DFT results

Compound & Space group & Method & Absorptive part ε_2 of the interband dielectric function averaged from 800 to 2500 nm \\
\hline
ScAuZnIn & F-43m & r2SCAN meta-GGA & 23 \\
CaLaRh2As2 & Imm2 & r2SCAN meta-GGA & 27 \\
orthorhombic Zn4RhNiLa2 & Amm2, orthorhombic & r2SCAN meta-GGA & 31 \\
monoclinic BiPd6Ba2Te & C2/m, monoclinic & r2SCAN+rVV10 & 18 \\
hexagonal Zn3AuPtIrZr3 & P-6, hexagonal & r2SCAN meta-GGA & 38 \\
FeCoPdPt & I-4m2 & r2SCAN meta-GGA & 26 \\
orthorhombic TiSi2 & Pnma, orthorhombic & r2SCAN meta-GGA & 39 \\
hexagonal Al3PdHf3Ge2 & P-62m, hexagonal & r2SCAN meta-GGA & 37 \\